First-principles data

With HSE06, we obtain for Cs₄KF₅ [R3̄m, No. 166] a theoretical bandgap energy of 7.28 eV.
With r2SCAN+rVV10, we obtain for KTaTe3 [P63/mmc] a magnetization M of 0.00 μ_B/atom.
With r2SCAN, we obtain for MgRh2Tl [P4/mmm] a magnetization M of 0.00 μ_B/atom.
Calculations on Gd₂O [Pn3̄m, No. 224] with r2SCAN yield a theoretical density of 7.38 g/cm^3, an E_coh of 5.54 eV per atom and a density of states at the Fermi level of 0.548 per eV per atom.
With r2SCAN+rVV10, we obtain for LiBaBi [P6̄m2, No. 187] a cell volume per atom of 33.3 Å³ per atom.
Calculations on TaOsBe [P6̄2m, No. 189] with r2SCAN yield a cell volume per atom of 13.0 Å³ per atom.
Calculations on VS [Pmmn, No. 59] with r2SCAN+rVV10 yield a highest magnetic moment on any atom of 2.31 μ_B, a saturation magnetization of 0.00 T and a min(E_non-FM) − EFM of -263 meV per magnetic atom.
Calculations on CdTi(BO₃)₂ [R3̄c, No. 167] with r2SCAN yield a cell volume per atom of 10.2 Å³ per atom.
Calculations on Pt₂SnSi [P2₁/m, No. 11] with r2SCAN yield a theoretical bandgap energy of 0.00 eV.
With r2SCAN, we obtain for V₂Fe₈C [Cmmm, No. 65] a highest magnetic moment on any atom of 2.83 μ_B, a saturation magnetization of 1.70 T, an abs((N_↑ − N_↓)/(N_↑ + N_↓)) at EF of 7 % and a min(E_non-FM) − EFM of 72.2 meV per magnetic atom.
With rev-vdW-DF2, we obtain for Ge₂As [R3̄m, No. 166] a theoretical density of 5.22 g/cm^3, a decomposition energy ΔEd (compound minus competing phases) of 33 meV/atom and a density of states at the Fermi level of 0.08 per eV per atom.
Calculations on LiBeN [Pnma, No. 62] with r2SCAN+rVV10 yield a ΔHf of -0.96 eV per atom.
Calculations on K₃LuBr₆ [R3̄c, No. 167] with DD-r2SCANH with spin-orbit coupling yield a bandgap difference (lowest direct − fundamental, DD-r2SCANH) of 0.02 eV.
Calculations on UAsN [P4/nmm, No. 129] with r2SCAN yield a magnetization M of 0.00 μ_B/atom.
Calculations on Rb2LiCoF6 [P63mc] with r2SCAN+U yield a cell volume per atom of 14.1 Å³ per atom.
With r2SCAN, we obtain for CuScS2 [P3m1] a theoretical density of 3.96 g/cm^3, a decomposition energy ΔEd (compound minus competing phases) of -30 meV/atom and an E_coh of 4.94 eV per atom.
With r2SCAN, we obtain for TaVCoB5 [Cmcm] a cell volume per atom of 8.3 Å³ per atom.
With r2SCAN, we obtain for Y₂NbReN₆ [R3, No. 146] a theoretical smallest direct gap of 1.71 eV.
Calculations on Sc₂SeS₂ [Immm, No. 71] with diffusion Monte Carlo on cohesion (with LDA's fixed nodes) yield a diffusion Monte Carlo cohesive energy of 5.24 eV per atom.
With r2SCAN, we obtain for BaSO₄ [I4₁/amd, No. 141] a magnetization M of 0.00 μ_B/atom.
With r2SCAN, we obtain for TlRa₂SbO₆ [Fm3̄m, No. 225] a theoretical density of 9.39 g/cm^3, a decomposition energy ΔEd (compound minus competing phases) of -50 meV/atom, an E_coh of 4.50 eV per atom and a density of states at the Fermi level of 0.02 per eV per atom.
Calculations on NpF3 [P63/mmc] with r2SCAN+rVV10 yield a ΔHf of -4.15 eV per atom.
With the learned potential PET-MAD, at its own relaxed structure and not DFT's, we obtain for CsLi₂CuSe₃ [P4₂/mmc, No. 131] a volume from machine-learning force field relaxation without DFT refinement of 24.48 Å³ per atom, a ΔEf (MLIP-only relaxation) of -0.923 eV per atom and a ML-predicted energy above hull at the ML-relaxed geometry of 113 meV/atom.
Calculations on Ba2NiUO6 [Fm-3m] with r2SCAN+U fit to orders yield a θCW (fit to energies of magnetic configurations) of 29 K.
Calculations on CsInHfF6 [P3m1] with HSE06 yield a theoretical smallest direct gap of 5.79 eV, a theoretical density of 5.05 g/cm^3 and a decomposition energy ΔEd (compound minus competing phases) of 27 meV/atom.
With HSE06, we obtain for NaInF₄ [P2/c, No. 13] a theoretical smallest direct gap of 6.82 eV and a theoretical density of 4.08 g/cm^3.
Calculations on B₄O₅F₂ [Cmc2₁, No. 36] with r2SCAN yield a magnetization M of 0.00 μ_B/atom.
Calculations on Ba3SrO4 [Pm-3m] with DD-r2SCANH with spin-orbit coupling yield a theoretical bandgap energy of 4.43 eV.
With r2SCAN, we obtain for Ag2MnTe3 [Imm2] a theoretical density of 5.88 g/cm^3, a decomposition energy ΔEd (compound minus competing phases) of 97 meV/atom, an E_coh of 2.78 eV per atom and a density of states at the Fermi level of 0.55 per eV per atom.
Calculations on AgBiSe₂ [P2₁/m, No. 11] with HSE06 yield a theoretical smallest direct gap of 1.15 eV.
Calculations on U₂Ru₅B₄ [Pbam, No. 55] with r2SCAN yield a theoretical density of 12.29 g/cm^3, a decomposition energy ΔEd (compound minus competing phases) of 177 meV/atom, an E_coh of 6.47 eV per atom and a density of states at the Fermi level of 0.66 per eV per atom.
With r2SCAN, we obtain for TlCu(CN)₂ [P4/mmm, No. 123] a ΔHf of 0.30 eV per atom.